formula & space group & case & method & remark & result \\
\hline
BaPtO3 & P63/mmc, #194 & - & GGA-PBEsol & doubtful & directionally averaged hole effective mass (harmonic mean) 2.025 m0 \\
KVCl6 & F-43m, #216 & +2% [111] uniaxial strain & GGA-PBEsol & doubtful & directionally averaged hole effective mass (harmonic mean) 1.536 m0 \\
C10H14O4Pt & P-1, #2 & at 6 GPa & mBJ & doubtful & directionally averaged hole effective mass (harmonic mean) 1.681 m0 \\
hexagonal SrNiO3 & P63/mmc & - & TASK & - & directionally averaged hole effective mass (harmonic mean) 3.705 m0 \\
LiOsAs2O6 & R3, #146 & - & r²SCAN & doubtful & directionally averaged hole effective mass (harmonic mean) 3.888 m0 \\
C5H5NO3S & P21/c, #14 & at 4 GPa & r2SCAN+D3(BJ) & doubtful & directionally averaged hole effective mass (harmonic mean) 5.735 m0 \\
NaBa4Ta3O12 & Im-3m & - & GGA-PBEsol & doubtful & directionally averaged hole effective mass (harmonic mean) 3.296 m0 \\
SrNiF6 & R-3 & - & M06-SX & doubtful & directionally averaged hole effective mass (harmonic mean) 6.598 m0 \\
Cs2SCl2Br4 & I4/mmm, #139 & - & GGA-PBEsol & doubtful & directionally averaged hole effective mass (harmonic mean) 0.951 m0 \\
C3H9ClSi & P21/m, #11 & at 8 GPa & rVV10 & - & directionally averaged hole effective mass (harmonic mean) 1.286 m0 \\
K3BAs2 & C2/c, #15 & - & WC & - & directionally averaged hole effective mass (harmonic mean) 0.972 m0 \\
Cs4RbKSb2 & P-6m2, #187 & - & TPSS & - & directionally averaged hole effective mass (harmonic mean) 1.308 m0 \\
Na2ThSb2 & P-3m1, #164 & [1-100], [11-20] shear strain component = +2.25% & HSE & - & directionally averaged hole effective mass (harmonic mean) 0.332 m0; energy difference ΔE with respect to the unstrained lattice 1.216 meV atom⁻¹; shear stress 0.549 GPa \\
CdHgZn2Te4 & Pm, #6 & - & LMBJ & - & directionally averaged hole effective mass (harmonic mean) 0.294 m0 \\
YAgSe2 & C2/m & +3% biaxial strain in the (100) plane, other dimensions held & SCAN+rVV10 & - & directionally averaged hole effective mass (harmonic mean) 0.675 m0 \\
Pb3STe2 & Immm, #71 & +3% biaxial strain in (010), no Poisson relaxation & GLLB-SC & - & directionally averaged hole effective mass (harmonic mean) 0.174 m0 \\
Li7NbO6 & R3, #146 & biaxial ε_∥ = -1%, (11-20) plane & LDA & doubtful: the differences between the cells may be largely numerical noise or rounding & directionally averaged hole effective mass (harmonic mean) 1.166 m0 \\
Si6H14O5 & C2, #5 & at 3 GPa & optB88-vdW & doubtful & directionally averaged hole effective mass (harmonic mean) 2.106 m0 \\
KLiTlP & R3m, #160 & - & MVS & - & directionally averaged hole effective mass (harmonic mean) 0.653 m0 \\
HfO2 & Pbcn, #60 & -0.75% [001] uniaxial strain & r²SCAN & doubtful & directionally averaged hole effective mass (harmonic mean) 2.862 m0 \\
Al7GaP2As6 & Pmm2, #25 & - & r2SCAN-L & doubtful & directionally averaged hole effective mass (harmonic mean) 0.299 m0 \\
InAl6Sb7 & R3, #146 & - & r²SCAN & - & directionally averaged hole effective mass (harmonic mean) 0.186 m0 \\
NaIn3As2S2 & P-4m2 & - & r²SCAN & - & directionally averaged hole effective mass (harmonic mean) 0.257 m0 \\
TlNO2 & P3121 & -2.4% biaxial strain in the (0001) plane & SG4 & - & directionally averaged hole effective mass (harmonic mean) 1.402 m0; energy difference ΔE with respect to the unstrained lattice 2.986 meV atom⁻¹; avg. in-plane stress (+ = tension) -1.050 GPa \\